First-principles data

Compound	Symmetry	Case	Method	Remark	Result
HfO2	Pca21	La on Hf's site, charge 0, spin 1/2, about C1 symmetry, nucleus: O with 3 Hf at 2.11 to 2.24 Å and 1 La at 2.43 Å, 4.66 Å from the atom with the most spin	r2SCAN on HSE06 geometries	a lower, rearranged state exists; the electron may be partly the host's own	e²qQ/h for ¹⁷O -1.50 MHz; N↑ − N↓ in the atom's Voronoi cell 0.027 electrons
zircon-type HfSiO₄	-	substitutional N impurity at the O site next to a substitutional P impurity at the Si site (NO–PSi), charge -1, spin 1/2, about C1 symmetry, nucleus: O with 1 Si at 1.61 Å and 2 Hf at 2.18 to 2.19 Å, 2.19 Å from the atom with the most spin, the lower in isotropic coupling's size of 2 such	r2SCAN on HSE06 geometries	this charge is never the stable one; the sign means little, as η is near 1	e²qQ/h for ¹⁷O -2.57 MHz
β-Ga2O3	C2/m	Hf on Ga's site next to interstitial O, charge 0, spin 1/2, on the Ga site with 6 O at a mean 2.00 Å, about C1 symmetry, nucleus: O with 3 Ga at 1.84 to 1.94 Å, 2.2 Å from the atom with the most spin	r2SCAN on HSE06 geometries	this charge is never the stable one	e²qQ/h for ¹⁷O 4.23 MHz; N↑ − N↓ in the atom's Voronoi cell 0.142 electrons
alpha-Al₂O₃	No. 167	substitutional Mg impurity at the Al site next to a substitutional Zr impurity at the Al site (MgAl–ZrAl), charge +1, spin 1/2, about C1 symmetry, nucleus: O with 4 Al at 1.89 to 2.07 Å, 2.37 Å from the atom with the most spin	r2SCAN on HSE06 geometries	-	e²qQ/h for ¹⁷O -3.25 MHz; N↑ − N↓ in the atom's Voronoi cell 0.289 electrons